DFT results

| formula | case | functional | remark | orders of magnitude by which uptake on Ru(0001) is faster than on SiOCH at 150 °C | orders of magnitude by which uptake on Ru(0001) is faster than on SiOCH at 250 °C | orders of magnitude by which uptake on Ru(0001) is faster than on SiOCH at 350 °C |
|---|---|---|---|---|---|---|
| bare Ru(0001) vs. methylated amorphous SiO₂ standing in for SiOCH, σ(Si-CH₃) = 2.8 nm⁻², σ(OH) = 1.4 nm⁻² | initial uptake of (ethylcyclopentadienyl)(pyrrolyl)ruthenium after the inhibitor (dimethylamino)trimethylsilane (100 Pa; a layer with a one-molecule gap in each cell wherever it stays, which leaves SiOCH with none), p_precursor = 10 Pa | transition-state theory on optB88-vdW//r2SCAN+rVV10 (no better than guessing on published processes) | r2SCAN+rVV10 missed its lab check on sticking probabilities; first steps on ideal surfaces, not a film's selectivity; one patch of a glass that a learned potential made; the slab may have a lower form; this approach missed its lab check on selectivity; uptake on Ru(0001) may be too high | 10.0 | 8.2 | 7.0 |